First-principles data

When the C–In complex (C_Ga–In_Ga) in wurtzite GaN is calculated with DFT-HSE06, the complex binding energy (energy cost of separating the pair) for C_Ga^{2+} + In_Ga^{0} ⇌ (C_Ga-In_Ga)^{2+} is 0.47 eV, the complex binding energy (energy cost of separating the pair) for C_Ga^{+} + In_Ga^{0} ⇌ (C_Ga-In_Ga)^{+} is 0.20 eV and the complex binding energy (energy cost of separating the pair) for C_Ga^{+} + In_Ga^{0} + e⁻ ⇌ (C_Ga-In_Ga)^{0} is 0.40 eV.
When a vacancy on the N sublattice (V_N) in SrSi7N10 (space group Pc, No. 7) (site 2a at 0.63 0.13 0.3) is calculated with r2SCAN with HSE06 band edges (remark: further charges may be stable), the transition level ε(-/2-) measured from the VBM is 4.45 eV, the transition level ε(-/2-) measured down from the CBM is 0.87 eV, the transition level ε(2-/3-) measured from the VBM is 4.84 eV and the transition level ε(2-/3-) measured down from the CBM is 0.49 eV.
We ran DFT-r2SCAN on an isolated Rh solute atom in Ta5N6 (space group P63/mcm, No. 193) (remark: it replaces Ta) and found that its enthalpy of dissolution per solute atom at saturation is 1.44 eV, its change in volume on solute incorporation is 1.9 Å³ per solute atom and its solute magnetic moment is 1.2 Bohr magnetons.
When C6H12CaMnO12 (space group C2/c, No. 15) is calculated with r2SCAN+U+rVV10, the electron affinity (EA) of a single layer is 1.75 eV, the net magnetic moment of the monolayer is 5 μB per formula unit, the monolayer thickness between outermost atomic centers is 6.65 Å, the d_interlayer (bulk) is 5.75 Å and the minimum interlayer atom–atom distance is 1.82 Å.
We ran DFT-r2SCAN on the (21-34) surface of Gd6MoO12 (space group R-3) (ending in GdO2 over Gd4MoO8, from the bulk band edges) and found that its ionization potential (IP) is 5.3 eV.
When a vacancy on the H sublattice (V_H) in C7H14N2O4 (space group P-1, No. 2) is calculated with DFT-HSE06, the transition level ε(+/0) measured from the VBM is 1.39 eV, the donor ionization energy (+/0) is 4.60 eV, the acceptor ionization energy (0/-) is 2.32 eV and the transition level ε(0/-) measured down from the CBM is 3.67 eV.
We ran DFT-HSE06 on CeAg2I8 (space group C2/m, No. 12) and found that its calculated bandgap in the monolayer limit is 1.54 eV.
When the (111) facet of HfTaFe4 (space group F-43m, No. 216) (top layer 3 Fe, then Ta and, on the other side, top layer Hf, then Fe) is calculated with DFT-r2SCAN, the surface energy γ̄ (mean of top and bottom surfaces) is 2.72 J/m² and the tensile surface stress averaged over both faces and all in-plane directions is 1.9 N/m.
We ran r2SCAN+U on the (001) facet of Ag2NiGaF7 (space group Imma, No. 74) (top layer 4 F, then Ag2Ga2, from the bulk band edges) and found that its ionization potential (IP) is 6.4 eV.
We ran r2SCAN with HSE06 band edges on Ga at the Al position (Ga_Al) in TiFeIrAl (space group F-43m, No. 216) (in the growth that favours it most) and found that its energy of formation for net charge 0 with the electron chemical potential at the VBM is 0.14 eV.
We ran r2SCAN with HSE06 band edges on a Ga-on-La antisite defect (Ga_La) in SrLaGaO4 (space group I4mm, No. 107) and found that its luminescence band width at 300 K for capture of an electron by the defect with charge +1 is 0.61 eV.
We ran DFT-HSE06 on the C–H complex (C_N–H_i) in h-BN (space group P63/mmc, No. 194) (remark: C_N–H_i(-2) is lower with its parts further apart) and found that its metastable transition level ε(-/2-) measured from the VBM is 4.20 eV and its metastable transition level ε(-/2-) measured down from the CBM is 1.35 eV.
We ran r2SCAN+rVV10 on the (105) facet of Y2CoC (space group Immm, No. 71) (top layer half a plane of Y, then half a plane of CoC, half a plane of Y and Y) and found that its local moment on the cobalt atoms nearest the surface is 0.49 Bohr magnetons.
We ran r2SCAN+rVV10 on the (110) facet of Cs2PtCl4 (space group P4/mmm, No. 123) (top layer half a plane of Cs, then Cl) and found that its outward shift δz of outer Cs atoms with respect to mid-slab is -0.29 Å.
We ran DFT-HSE06 on the C–Zr complex (C_O–Zr_Hf) in baddeleyite-type HfO2 (remark: C_O–Zr_Hf(+6) has rearranged away from the named sites; C_O–Zr_Hf(+6) may not be converged; the host may rearrange around C_O(+6); C_O(+6) may not be converged) and found that its complex binding energy (energy cost of separating the pair) for Fermi level at the host's own trapped hole's level is -0.01 eV.
We ran r2SCAN with HSE06 band edges on interstitial H in PbUO4 (space group Pbcm) and found that its 0–0 transition energy for hole capture starting from charge state 0 is 1.75 eV, its Franck–Condon relaxation energy on hole trapping by the 0 charge state is 0.79 eV, its average phonon energy ⟨ħω⟩ for hole trapping at a defect of charge 0 is 80 meV, its lower bound on the Huang–Rhys factor S for hole capture in charge state 0 is 10.0, its classical NMP hole-capture barrier (initial charge state 0) is 0.29 eV and its PL band maximum ħω_max for radiative capture of a VBM hole in charge state 0 is 0.96 eV.
When the (11-1) surface of Cu2InGaTe2Se2 (space group C2) (ending in Se over Ga, from the bulk band edges) is calculated with DFT-HSE06, the ionization potential (IP) is 5.4 eV.
When Cl at the O position (Cl_O) in ferroelectric orthorhombic ZrO2 (site 4a at 0.13 0.43 0.36) is calculated with r2SCAN with HSE06 band edges (remark: further charges may be stable), the 0–0 transition energy for hole capture starting from charge state 0 is 4.75 eV, the Franck–Condon relaxation energy on hole trapping by the 0 charge state is 0.69 eV, the average phonon energy ⟨ħω⟩ for hole trapping at a defect of charge 0 is 69 meV, the lower bound on the Huang–Rhys factor S for hole capture in charge state 0 is 10.0, the classical NMP hole-capture barrier (initial charge state 0) is 5.95 eV and the PL band maximum ħω_max for radiative capture of a VBM hole in charge state 0 is 4.06 eV.
We ran DFT-HSE06 on the (100) facet of ordered CdTe0.75Se0.25 (space group P-43m, No. 215) (top layer half a plane of Cd, then 2 Te, from the bulk band edges) and found that its ionization potential (IP) is 5.6 eV.
When the (001) facet of CaLaMgZn (space group P4mm, No. 99) (top layer Mg, then La) is calculated with DFT-r2SCAN, the E_vac − EF is 3.2 eV.
We ran DFT-HSE06 on a random alloy of GaN0.933P0.067 (space group P63mc) and found that its calculated band-gap energy is 2.4 eV.
We ran DFT-r2SCAN on the (001) facet of Ca2Pd2Al (space group C2/c, No. 15) (top layer Al, then Ca) and found that its E_vac − EF is 3.5 eV.
We ran DFT-HSE06 on the (100) facet of BaHo2PdO5 (space group P4/mbm, No. 127) (top layer Ho, then 2 O, from the bulk band edges) (remark: 4f levels left out) and found that its ionization potential (IP) is 3.8 eV.
When the (110) facet of VIrGe (space group F-43m, No. 216) (top layer VIrGe, then VIrGe) is calculated with DFT-r2SCAN, the scalar surface stress ½ Tr f (positive if tensile) is 2.2 N/m.